CsBa2Be2(BC4O12)(CO3)2 (I-42d, tetragonal)
functional: DFT-HSE06
theoretical band gap: 6.73 eV